Simulation summary

We ran SevenNet-0 (machine-learned potential) on monoclinic Mn4PtNi5 (space group C2/m, #12) (remark: without LO-TO splitting) and found that its highest optical phonon frequency at Γ is 254 1/cm. We ran r2SCAN meta-GGA on trigonal Ta2TiSi3C6 (space group P3m1, #156) (+1% biaxial strain in the (11-20) plane) (remark: doubtful: the average over energy may be far from the value at the Fermi level itself, and can even change the other way) and found that its DOS within ~0.4 eV of EF is 0.291 states/eV per atom. When monoclinic Bi2GaSbTe6 (space group Pm, #6) is calculated with r2SCAN+rVV10, the average volume per atom is 33 Å³/atom. When monoclinic PdTeI2 (space group P2_1/m, #11) (+0.75% shear strain between [100] and [010]) is calculated with r2SCAN+D3(BJ), the E(ε) − E(0) is 0.084 meV atom⁻¹ and the shear stress σs is 0.121 GPa.